Computed values

We ran LDA on perovskite SrTiO3 with 1 N for O and 1 F for O in 8 formula units (lowest arrangement found, stress-free, space group P1, pseudocubic axes a ≤ b ≤ c, single domain at 0 K and fixed strain) (remark: the same calculation in r2SCAN+rVV10 missed its lab check; a very soft mode makes the permittivity uncertain along one axis; functionals disagree on how polar it is; the cell is polar, so this may be a frozen ferroelectric's response; its symmetry isn't settled; omits the quantum motion that keeps real SrTiO3 non-polar) and found that its mean static permittivity is 258, its static permittivity along a is 239, its static permittivity along b is 257 and its static permittivity along c is 278.
When Gd_Hf–V_O complex at the 180° (010) domain wall in orthorhombic Pca2_1 HfO2 (with the tetragonal pattern kept and the polar layers in register, charge +1, defect at (0, 0, 0) and (0.25, -0.25, -0.25) of the non-polar parent's cell, 3-fold O site, one defect per 53 Å² of wall) is calculated with r2SCAN+rVV10 (remark: the defect changes its form as the wall passes), the shortest bond of Gd (in its preferred domain) is 2.20 Å and the Bader charge of Gd (in its preferred domain) is 2.17 e.
When a perovskite (SrHfO3)_8 cell with 1 Sr missing and Ta occupying 2 of the Hf positions (lowest arrangement found, stress-free, space group P1, pseudocubic axes a ≤ b ≤ c) is calculated with PBEsol on r2SCAN+rVV10 geometries (remark: this method missed its lab check), the optical permittivity along a is 4.54, the optical permittivity along b is 4.53 and the optical permittivity along c is 4.59.
When atomic N adsorbed on α-quartz SiO2(0001) with 9.7 geminal silanols per nm² (coverage 0.70 per nm², reacted: NOH (with OH from the surface, on Si)) is calculated with r2SCAN+rVV10 (remark: this method missed its lab check; other products may be lower), the reactive adsorption energy from the gas (negative if exothermic) is -0.91 eV.
We ran optB88-vdW//rev-vdW-DF2 on the reaction Mo((CH3)3CN)* → MoN* + CH3C(CH3)CH3* on Mo/N-terminated β-Mo2N(001) (remark: the same calculation in rev-vdW-DF2 missed its lab check; the program warned about an electronic state; the barrier may be too low, as DFT didn't follow the whole path) and found that its activation barrier from the adsorbed reactant is 1.58 eV.
When the gas-phase dissociative electron attachment e⁻ + SiCpCl2 → SiCl2⁻ + Cp is calculated with B2GP-PLYP-D3(BJ)//ωB97X-D3(BJ) (remark: not checked against measurements), the thermochemical threshold energy at 0 K is 0.21 eV.
We ran ωB97M-V/C-PCM//B3LYP-D4 on HF2⁻-mediated Ge–Si bond scission in the SiGe model cluster GeHF2-SiH3 in water (3 further explicit waters, etchant at 1 mol/L, associative path) (remark: this method missed its lab check; B3LYP-D4 and ωB97M-V disagree, so the saddle may be misplaced; ωB97M-V's barriers for Ge and SiGe are far above those from measured etch rates) and found that its Gibbs energy barrier at 25 °C (largest rise from the reactants or any minimum reached first) is 149.2 kJ/mol and its log10 of the Eyring rate per bond in s⁻¹ (25 °C, 1 mol/L of etchant) is -13.3.
When monolayer GaSe-type AlS on a polar monolayer of CuInP2S6 (√3×√3 on 1×1 cells, rotated by 30°, the polar layer strained to fit, the polar layer's dipole away from GaSe-type AlS, which lies on its side without the Cu) is calculated with HSE06 on r2SCAN+rVV10 geometries (remark: not checked against measurements), the calculated band gap is 2.3 eV.